Calculated properties

MgHfBi(100) slab (P4/nmm), 4.3 Å film by DFT-HSE06 => work function 3.75 eV
Ti2TaNb3 (P-1), (010) surface, 10.7 Å film by DFT-HSE06 => work function 3.64 eV
U₂W(100) slab (I4/mmm), 8.5 Å film by DFT-r2SCAN => work function 3.22 eV
IrRh₂Zn(100) slab (I4̄m2), 3.8 Å film by DFT-r2SCAN => work function 4.87 eV
Ti₂CSb(101̄0) slab (P6₃/mmc), 13.9 Å film by DFT-PBEsol => work function 3.36 eV
YPt₃As(100) slab (I4mm), 8.0 Å film by MS-B86bl => work function 3.84 eV
MoMnAs (F-43m), (110) surface, 7.9 Å film by DFT-r2SCAN => work function 4.33 eV
La₅Ag₄Cu(110) slab (P4/mmm), 10.4 Å film by HISS => work function 2.89 eV
Pt₃Cu₇(010) slab (C2/m), 7.5 Å film by optPBE-vdW => work function 5.14 eV
AgAsS (Pnma), (001) surface, 8.9 Å film by HLE17 => work function 5.90 eV
nickel diantimonide(001) slab (Pa3̄), 12.4 Å film by BEEF-vdW => work function 4.18 eV
ruthenium metal(0001) slab (R3̄m), 17.1 Å film by DFT-PBEsol => work function 5.13 eV; vs experiment: Ru (P63/mmc): work function = 5.52 eV (single crystal, (0001) face, photoemission)
MgTi₂Mo(110) slab (P4/mmm), 9.1 Å film by WC => work function 3.84 eV
TiPt2, (010) film, about 8 Å thick, with Pd for the outermost Pt by DFT-r2SCAN => work function 4.28 eV
Fe₂CoPt₃, thin (010)-oriented layer, about 11 Å thick ({110} on the underlying tetragonal axes) by DFT-HSE06 => work function 4.75 eV
La₂GaAl₂Ge(112̄0) slab (P6̄m2), 4.3 Å film by r2SCAN+SOC => work function 3.57 eV